DFT results

Mo in Im-3m, Ir on Mo's site at the top of the slip by 1/2[11-1] on (112) by PBEsol on r²SCAN geometries (remark: not checked against measurements) => segregation energy at the site closest to the fault plane (negative = bound) -0.910 eV
the first transition state in the aqueous cleavage of the Si-N bond of Si(NH2)3-NHSi(CH3)3 (a cluster model of SiCN) by HF with H3O⁺, 3 further explicit waters, etchant at 1 mol/L, its parts already together, associative path; at this point: Si-F forms by ωB97M-V/SMD//B3LYP-D4 => Si(central)–N(leaving) Wiberg index 0.83, IAO atomic charge at the Si centre 1.77 e, IAO partial charge of the leaving nitrogen atom -1.18 e, Wiberg bond index (WBI) for the incipient Si–F bond 0.16